Task: estimate the HSEsol result for neutral antisite gold on the zinc sublattice (AuZn) (site 3 of 3) in tetragonal Zn₄Au₃PdBa₂ (P4̄m2, #115) (periodic cell with 30 atoms).
Answer: density of states within about 0.4 eV of the Fermi level 0.374 states/eV per atom

Task: estimate the PBEsol result for a neutral Si vacancy in Y2PtSi (Amm2) (24-atom cell).
Answer: density of states within about 0.4 eV of the Fermi level 0.620 states/eV per atom

Q: What does PBEsol give for orthorhombic MgSr₆Ba₂ (Immm, #71)?
A: The density of states within about 0.4 eV of the Fermi level is 1.234 states/eV per atom and the energy of mixing from Ba8Mg and Sr8Mg in the I4/mmm structure is 3.845 meV/atom.

Task: estimate the PBEsol result for silicon substituting for arsenic (SiAs) in Th3P4-type Np₃As₄ (1 in every 16 substituted).
Answer: density of states within about 0.4 eV of the Fermi level 2.475 states/eV per atom, spin polarisation near the Fermi level 83.45 %, net spin moment of the cell 37.12 μB and largest spin moment on one atom 3.019 μB

Task: estimate the v2-sregTM result for a neutral Mo vacancy (site 2 of 2) in ZrMoN2 (R-3) (48-atom cell) (remark: doubtful: a reported test of magnetic order or of stability may not show what is said of it).
Answer: density of states within about 0.4 eV of the Fermi level 0.332 states/eV per atom

Task: estimate the r2SCAN result for a neutral vacant rhodium site (VRh) (site 2 of 2) in orthorhombic AuRh₂Ba₅ (Fmmm, #69) (periodic cell with 32 atoms).
Answer: density of states within about 0.4 eV of the Fermi level 0.675 states/eV per atom

Q: What does HSE06 give for a neutral Pd vacancy in TaPdZn2 (P4/mmm) (32-atom cell)?
A: The density of states within about 0.4 eV of the Fermi level is 0.346 states/eV per atom.

Q: What does r²SCAN+rVV10 give for manganese substituting for titanium (MnTi) in tetragonal SnTiK₂O₆ (P4mm, #99) (1 in every 4 substituted) (remark: doubtful)?
A: The density of states within about 0.4 eV of the Fermi level is 0.441 states/eV per atom, the spin polarisation near the Fermi level is -34.09 % and the net spin moment of the cell is 4.594 μB.

Task: estimate the PBEsol result for cobalt substituting for platinum (CoPt) in cubic BiPtCe (F4̄3m, #216) (1 in every 8 substituted).
Answer: density of states within about 0.4 eV of the Fermi level 2.434 states/eV per atom, spin polarisation near the Fermi level 66.67 %, net spin moment of the cell 6.686 μB and largest spin moment on one atom 0.747 μB

Task: estimate the r²SCAN+rVV10 result for oxygen substituting for fluorine (OF) (site 1 of 6) in triclinic AgPdF₆ (P1̄, #2) (1 in every 36 substituted) (remark: doubtful: the average over energy may be far from the value at the Fermi level itself, and can even change the other way).
Answer: density of states within about 0.4 eV of the Fermi level 0.441 states/eV per atom

Q: What does HSE12s give for YTi2Rh2 (I4/mmm)?
A: The density of states within about 0.4 eV of the Fermi level is 0.777 states/eV per atom.

Q: What does PBEsol give for gold substituting for titanium (AuTi) in L12 Pt₃Ti (Pm3̄m, #221) (dopant: Au, 25%)?
A: The density of states within about 0.4 eV of the Fermi level is 0.591 states/eV per atom.

Q: What does r2SCAN give for arsenic substituting for chromium (AsCr) in cubic CrN (1 in every 16 substituted) (remark: not the ground state)?
A: The density of states within about 0.4 eV of the Fermi level is 0.176 states/eV per atom, the spin polarisation near the Fermi level is 37.42 %, the net spin moment of the cell is 43.42 μB and the largest spin moment on one atom is 2.610 μB.

Q: What does PBEsol give for MoRh6Ga (P4/mmm)?
A: The density of states within about 0.4 eV of the Fermi level is 0.734 states/eV per atom, the shear modulus (Hill average) is 141.4 GPa, the Young's modulus (Hill average) is 361.8 GPa, the elastic constant C11 is 493.0 GPa, the elastic constant C12 is 115.8 GPa and the elastic constant C13 is 205.1 GPa.

Task: estimate the PBEsol result for NbV2C (Cmcm).
Answer: density of states within about 0.4 eV of the Fermi level 0.530 states/eV per atom

Q: What does LDA give for MgZr2Pd9 (P4/mmm)?
A: The density of states within about 0.4 eV of the Fermi level is 0.549 states/eV per atom.

Task: estimate the r²SCAN+SOC result for Sr substituting for In (site 1 of 3) in Pt3In2 (P63/mmc) (1 in 16).
Answer: density of states within about 0.4 eV of the Fermi level 0.276 states/eV per atom

Q: What does PBEsol give for carbon substituting for boron (CB) in CrB-type NiB (dopant: C, 12.5%)?
A: The density of states within about 0.4 eV of the Fermi level is 0.353 states/eV per atom.

Q: What does r2SCAN give for Pt substituting for Rh in RhNiCu2 (I-4m2) (1 in 8)?
A: The density of states within about 0.4 eV of the Fermi level is 0.805 states/eV per atom, the spin polarisation near the Fermi level is -47.24 %, the net spin moment of the cell is 11.2 μB and the largest spin moment on one atom is 0.824 μB.

Task: estimate the LDA result for Ti3IrPdIn3 (P-6).
Answer: density of states within about 0.4 eV of the Fermi level 0.786 states/eV per atom

Q: What does r2SCAN give for boron substituting for carbon (BC) in rhombohedral RhTi₂C (R3̄m, #166) (1 in every 7 substituted)?
A: The density of states within about 0.4 eV of the Fermi level is 0.648 states/eV per atom.

Task: estimate the mBEEF result for iron substituting for titanium (FeTi) in cubic NbTi₃N₄ (Pm3̄m, #221) (1 in every 12 substituted).
Answer: density of states within about 0.4 eV of the Fermi level 0.443 states/eV per atom, spin polarisation near the Fermi level -6.77 % and largest spin moment on one atom 3.352 μB

Q: What does r2SCAN give for a neutral vacant carbon site (VC) (next to 4 Mo and 2 W) in orthorhombic Mo₃WC₄ (Pmn2₁, #31) (periodic cell with 32 atoms)?
A: The density of states within about 0.4 eV of the Fermi level is 0.257 states/eV per atom.

Q: What does HSE06 give for neutral antisite iron on the silicon sublattice (FeSi) (next to 1 Fe and 2 Si) in monoclinic Hf₃Fe₂Si₄ (C2/m, #12) (periodic cell with 36 atoms) (remark: doubtful: the cells may be in different spin or electronic states, so their differences needn't come from the stated change)?
A: The density of states within about 0.4 eV of the Fermi level is 0.333 states/eV per atom and the net spin moment of the cell is 15.58 μB.